First-principles data

When CaThGe₂ (#63) is calculated with r²SCAN, the cell volume per atom is 26.6 Å³/atom. We ran r²SCAN+rVV10 on Ti₄Al₃Bi (#129) and found that its cell volume per atom is 18.8 Å³/atom. We ran r²SCAN+D4 on TiMoTe4 (Pm) and found that its cell volume per atom is 26.8 Å³/atom. We ran r²SCAN on Ti₂Cr₂AlC₃ (#194) and found that its cell volume per atom is 11.0 Å³/atom. When CuBe₁₁Se₁₂ (#43) is calculated with r²SCANh, the cell volume per atom is 19.8 Å³/atom. We ran r²SCAN on Ga₅Pu₃O₁₂ (#230) and found that its cell volume per atom is 12.3 Å³/atom. We ran r²SCAN on Sc4ZrN5 (Immm) and found that its cell volume per atom is 11.5 Å³/atom. We ran r²SCAN on LiCu₃ZnSi₂S₇ (#9) and found that its cell volume per atom is 18.0 Å³/atom.